DFT results

We ran r2SCAN meta-GGA on an O atom (bonded to 1 In and 2 Ga; 3.86 Å from the defect) at interstitial H (charge -1; as a hydroxyl; nearest metals In at 2.5 Å, Zn at 2.6 Å, In at 2.6 Å, Ga at 2.8 Å and Zn at 2.8 Å) in InGaZnO<sub>4</sub> quenched into the amorphous state at 3 K ps⁻¹ (remark: such values missed their lab check; a learned potential made the glass; it may ionize in a larger cell; metals trap two of the electrons, and in HSE06 such forms are almost never as stable as charge +1) and found that its electric quadrupole coupling constant C_Q of the O-17 nucleus is 3.92 MHz and its quadrupolar asymmetry parameter η<sub>Q</sub> is 0.31.